Simulation summary

Formula & System & Theory & Remark & Result \\
\hline
methylated amorphous SiO2 (a model of SiOCH), with 2.8 Si-CH3 and 1.4 OH per nm² & reaction O-H* + SiH3(nBu) → O-SiH2(nBu)* + H2 (SiH3(nBu) = butylsilane), 1.45 nm² cell, gas at 10 Pa & transition-state theory on rev-vdW-DF2//r²SCAN+rVV10 & this method missed its lab check on sticking probabilities; one patch of a glass that a learned potential made; the slab may have a lower form & Arrhenius activation energy of the reaction from the adsorbed state at 250 °C 1.46 eV; log10 of the first-order rate constant for reaction of the adsorbed species, in s⁻¹, at 250 °C -2.4; lg(k$_{rev}$/s⁻¹), T = 250 °C -11.9; log10 of the fraction of impinging molecules that react at 250 °C -15.5 \\
Ru (0001), bare & reaction Hf(OiPr)4 → C12H27HfO4* + H* (by C-H scission; Hf(OiPr)4 = tetraisopropoxohafnium) at a full inhibitor layer of aniline (bound by aniline → C6H6N* + ½ H2; 1.9 per nm²), less one molecule per cell,, at a gas pressure of 10 Pa, in a 1.57 nm² simulation cell & transition-state theory on optB88-vdW//r²SCAN+rVV10 & not checked against measurements; with estimated vibrations & Arrhenius activation energy of the reaction from the adsorbed state at 250 °C 0.92 eV; log10 of the first-order rate constant for reaction of the adsorbed species, in s⁻¹, at 250 °C 4.3; lg(k$_{rev}$/s⁻¹), T = 250 °C 6.8; log10 of the fraction of impinging molecules that react at 250 °C 0.0 \\
amorphous Si3N4 with 4.3 NH2 and 4.3 NH per nm² & reaction N-H* + RuCpEt(CO)2 → N-RuEt(CO)2* + CpH (RuCpEt(CO)2 = dicarbonyl(cyclopentadienyl)(ethyl)ruthenium), 1.16 nm² cell, gas at 10 Pa & transition-state theory on ωB97M-V//r²SCAN+rVV10 & r2SCAN+rVV10 missed its lab check on sticking probabilities; a higher saddle may lie on the way; its edge-sharing tetrahedra may be unusually reactive; one patch of a glass that a learned potential made; the slab has a lower form & Arrhenius activation energy of the reaction from the adsorbed state at 250 °C 2.01 eV; log10 of the first-order rate constant for reaction of the adsorbed species, in s⁻¹, at 250 °C -7.3; lg(k$_{rev}$/s⁻¹), T = 250 °C 6.7; log10 of the fraction of impinging molecules that react at 250 °C -17.6 \\
W (110), bare & reaction HfCp2Cl2 → Hf(C5H5)2Cl* + Cl* (HfCp2Cl2 = dichlorobis(cyclopentadienyl)hafnium) at a full inhibitor layer of acetylacetone (enol) (bound by Hacac → C5H7O2* + ½ H2; 2.7 per nm²), at a gas pressure of 10 Pa, in a 1.48 nm² simulation cell & transition-state theory on rev-vdW-DF2//r²SCAN+rVV10 & not checked against measurements; other bonds change too; the inhibitors move aside, over an unknown barrier; with estimated vibrations & Arrhenius activation energy of the reaction from the adsorbed state at 250 °C 0.55 eV; log10 of the first-order rate constant for reaction of the adsorbed species, in s⁻¹, at 250 °C 6.7; lg(r$_{f}$ / s⁻¹) per site, reverse reaction excluded, T = 250 °C -3.6 \\